formula, symmetry, method, result
TlGa3O4Cl4, Fmm2, GW (G0W0 from r2SCAN), computed band gap 4.12 eV
BaAgIn2Ge, Imm2, DFT-PBEsol, "density of states within about 0.2 eV of the Fermi level 0.252 states/eV per atom; Drude plasma energy (mean over directions) 3.757 eV; resistivity times mean free path, ρλ (mean over directions) 26.70 10⁻¹⁶ Ω m²"